Calculated properties

P-43m Cu3TaSe4(110) on Fd-3m ZnGa2O4(110) was studied in r²SCAN+rVV10, where its separation work equals 1.16 J m⁻², its shortest interfacial contact distance equals 2.06 Å and its interfacial dipole energy equals -0.21 eV. BeAl2O4 (100) [Pnma] on a P (010) [Cmce] substrate was studied in r²SCAN+rVV10, where its separation work equals 0.65 J m⁻², its shortest interfacial contact distance equals 2.62 Å and its interfacial dipole energy equals 1.01 eV. Within r²SCAN+rVV10, LaMg3 (100) [Fm-3m] on an YSi2 (10-11) [P6/mmm] substrate is found to have a separation work of 1.97 J m⁻², a shortest interfacial contact distance of 2.70 Å and a Φ(LaMg3) − Φ(YSi2) of -0.91 eV. Ta2C (0001) [P-3m1] on a MgAg (111) [Pm-3m] substrate was studied in r²SCAN+rVV10, where its separation work equals 2.99 J m⁻², its shortest interfacial contact distance equals 2.67 Å and its Φ(Ta2C) − Φ(MgAg) equals 1.14 eV.